## Zn$_{2}$Sn$_{3}$CaO$_{6}$ (Cmm2, no. 35)
r2SCAN+D3(BJ) results
formation energy: -1.57 eV/atom

## PtMoTa$_{2}$ (P4/mmm, no. 123)
PBEsol results
formation energy: -0.37 eV/atom

## VNiAs (Pnma)
rMS-RPBEl results
remark: doubtful: it includes the strain energy of another functional's geometry
formation energy: -0.47 eV/atom

## RhIrFe$_{6}$Ti$_{8}$ (I4/mmm, no. 139)
r2SCAN+rVV10 results
remark: doubtful
formation energy: -0.43 eV/atom

## Al$_{4}$Ni$_{2}$PtW (R3m, no. 160)
LDA results
remark: doubtful: it includes the strain energy of another functional's geometry
formation energy: -0.48 eV/atom

## Nb$_{2}$Pd$_{3}$S$_{8}$ (P-3m1, no. 164)
rVV10 results
formation energy: -0.69 eV/atom

## NiAs-type MgS (P6$_{3}$/mmc, no. 194)
PBEsol results
formation energy: -1.46 eV/atom
expt.: MgS (Fm-3m): formation enthalpy = -347.5 kJ/mol

## LiMgRbTe$_{2}$ (I-4m2, no. 119)
HSE06 results
formation energy: -1.19 eV/atom

## Al$_{5}$InP$_{3}$Sb$_{3}$ (P3m1, no. 156)
PBEsol results
formation energy: -0.21 eV/atom

## Hf$_{3}$S$_{4}$Te$_{2}$ (P3m1, no. 156)
r2SCAN+D3(BJ) results
formation energy: -1.57 eV/atom

## Zn6S3SeTe2 (Cm)
PET-MAD-S 1.6 (machine-learned potential) results
formation energy: -0.79 eV/atom

## Hg$_{2}$Cs$_{2}$Se$_{3}$ (C2/m, no. 12)
r2SCAN results
formation energy: -0.78 eV/atom

## Rh$_{3}$Nb (P6$_{3}$/mmc, no. 194)
LDA results
remark: doubtful: it includes the strain energy of another functional's geometry
formation energy: -0.53 eV/atom

## NiZn$_{2}$Cu$_{3}$Na$_{3}$O$_{6}$ (P31m, no. 157)
vdW-DF2 results
remark: doubtful: it includes the strain energy of another functional's geometry
formation energy: -1.23 eV/atom

## InAuPd$_{2}$ (P4/mmm, no. 123)
r2SCAN results
formation energy: -0.47 eV/atom

## FeZr$_{2}$Si$_{3}$ (P6$_{3}$/mmc, no. 194)
HSE06 results
formation energy: -0.46 eV/atom

## In$_{4}$Se$_{3}$ (R-3m, no. 166)
rSCAN results
remark: doubtful: it includes the strain energy of another functional's geometry
formation energy: -0.48 eV/atom

## PbRb$_{2}$Te$_{2}$ (Ibam, no. 72)
PBEsol results
formation energy: -0.72 eV/atom

## Ru2Co5Ni (I4/mmm)
LDA results
formation energy: 0.13 eV/atom

## Ti$_{4}$EuBa$_{3}$O$_{10}$ (I4/mmm, no. 139)
MACE-MPA-0 (machine-learned potential) results
formation energy: -2.96 eV/atom

## V$_{2}$Ti$_{3}$C$_{3}$N$_{2}$ (I4/mmm, no. 139)
r2SCAN results
formation energy: -1.22 eV/atom

## V$_{2}$WTiC$_{4}$ (C2/m, no. 12)
r2SCAN results
formation energy: -0.56 eV/atom

## C$_{4}$H$_{6}$ (C2/m, no. 12)
HSE06+D3(BJ) results
remark: doubtful: it includes the strain energy of another functional's geometry
formation energy: 0.04 eV/atom

## HgMg$_{2}$Se$_{3}$ (C2/m, no. 12)
PET-MAD-S 1.6 (machine-learned potential) results
formation energy: -0.97 eV/atom